gaseous V(OMe)4⁺, singlet, cation of: tetramethoxovanadium by ωB97X-D3(BJ) → V–O interatomic distance (central atom to ligand) 1.692 Å, minimum O-V-O angle 109 °, maximum O-V-O angle 110 °
gaseous V(O)Me3 by PBE0-D3(BJ) → coordination bond length V-O, central atom to ligand 1.554 Å, coordination bond length V-C, central atom to ligand 2.003 Å, IAO charge on the central V 1.37 e, Bader charge of the central V atom 1.93 e
gaseous V(O)H3 by PBE0-D3(BJ) → coordination bond length V-O, central atom to ligand 1.534 Å, coordination bond length V-H, central atom to ligand 1.628 Å, IAO charge on the central V 1.14 e, Bader charge of the central V atom 1.85 e
third intermediate in the aqueous cleavage of the V-O bond of VO(OH)2-OVO(OH)2 (a cluster model of V2O5) by H2O2 (keeping its O-O bond), 3 further explicit waters, etchant at 1 mol/L, a path on which the metal first binds the new group; at this point: with the bond whole and a new group other than water on the metal by B3LYP-D4/C-PCM → V–O(leaving group) distance 1.854 Å
gaseous V(OtBu)4 by PBE0-D3(BJ) → coordination bond length V-O, central atom to ligand 1.772 Å, IAO charge on the central V 1.48 e, Bader charge of the central V atom 2.16 e
gaseous V(O)H2, name: dihydridooxovanadium by ωB97X-D3(BJ) → interatomic distance d(V-O) 1.545 Å, V–H interatomic distance (central atom to ligand) 1.649 Å, θ_H-V-H 105 °, H–V–O angle 107 °
gaseous VO(NH2)3⁺, doublet, cation of: triamidooxovanadium by ωB97X-D3(BJ) → interatomic distance d(V-O) 1.532 Å, shortest center-to-ligand V-N distance 1.813 Å, maximum V–N distance (central atom to ligand) 1.988 Å, minimum N-V-N angle 105 °, maximum N-V-N angle 118 °, N-V-O bond angle (min.) 106 °
gaseous VOBr⁺, doublet, cation of: bromooxovanadium by ωB97X-D3(BJ) → interatomic distance d(V-O) 1.515 Å, interatomic distance d(V-Br) 2.233 Å, Br–V–O angle 116 °